A Zn atom (bonded to 4 O at 1.91 to 2.05 Å) in amorphous InGaZnO4 (cooled at 3 K/ps) (defect-free, quenched sample 2) was studied in DFT-r2SCAN (remark: such values missed their lab check; a learned potential made the glass), where its C_Q (e²qQ/h) of ⁶⁷Zn equals -17.8 MHz and its quadrupolar asymmetry equals 0.49.